DFT results

*CH3C(C)CHC(CH)CH3 + *O → *CH3C(CH)CHC(C)CH2 + *OH on Ru(10-15); rev-vdW-DF2; C-H distance in the transition state (breaking bond) 1.44 Å; H-O distance in the transition state (forming bond) 1.20 Å; magnitude of the transition state's imaginary frequency (rigid slab) 1437 cm-1; net Bader charge on the adsorbate in the transition state -1.73 e; zero-point correction to the forward barrier -0.10 eV